Task: estimate the r²SCAN result for the Σ7 (111) twist grain boundary in diamond-cubic C (remark: not checked against measurements).
Answer: reversible work of separation into plain, relaxed crystal faces 6.55 J/m² and single-crystal cleavage work parallel to the boundary planes 9.87 J/m²

Q: What does r²SCAN give for the Σ55 (9-52)[11-2] symmetric tilt grain boundary in bcc W (remark: not checked against measurements)?
A: The reversible work of separation into plain, relaxed crystal faces is 5.01 J/m² and the single-crystal cleavage work parallel to the boundary planes is 7.91 J/m².

Task: estimate the r²SCAN result for a (101̄4) twin boundary in TaN with the WC structure (remark: not checked against measurements; a lower structure may exist).
Answer: reversible work of separation into plain, relaxed crystal faces 5.30 J/m²

Q: What does r²SCAN give for the Σ3 (552)/(112)[1-10] asymmetric tilt grain boundary in bcc Nb (remark: not checked against measurements)?
A: The reversible work of separation into plain, relaxed crystal faces is 3.73 J/m² and the single-crystal cleavage work parallel to the boundary planes is 4.97 J/m².

Task: estimate the r²SCAN result for the diamond-cubic Si Σ3 (221̄)/(001)[11̄0] ATGB (remark: not checked against measurements).
Answer: reversible work of separation into plain, relaxed crystal faces 3.37 J/m² and single-crystal cleavage work parallel to the boundary planes 4.02 J/m²

Task: estimate the r²SCAN result for [12̄10](101̄6) STGB of hcp Re (remark: not checked against measurements; may depend on the cell's size).
Answer: reversible work of separation into plain, relaxed crystal faces 5.09 J/m²

Task: estimate the r²SCAN result for the Σ19 (532)[-111] symmetric tilt grain boundary in bcc Ta (remark: not checked against measurements; may depend on the cell's size).
Answer: reversible work of separation into plain, relaxed crystal faces 4.73 J/m²

Task: estimate the r²SCAN result for the Σ41 (910)[001] symmetric tilt grain boundary in fcc Al (remark: not checked against measurements; may depend on the cell's size).
Answer: reversible work of separation into plain, relaxed crystal faces 1.64 J/m²

Task: estimate the r²SCAN result for the Σ19 (116)[1-10] symmetric tilt grain boundary in rock-salt MgO (remark: not checked against measurements).
Answer: reversible work of separation into plain, relaxed crystal faces 2.19 J/m² and single-crystal cleavage work parallel to the boundary planes 4.47 J/m²